Simulation summary

PBEsol predicts that anatase TiO₂ with 1 O replaced by S in a supercell of 8 formula units (stress-free, space group P1) (remark: not checked against measurements; functionals give different space groups) has a lowest non-acoustic phonon frequency at the gamma point (24-atom cell, LO-TO splitting omitted) of 58 1/cm and a highest optic-mode wavenumber at the Brillouin-zone centre (cell of 24 atoms, LO–TO splitting omitted) of 789 1/cm.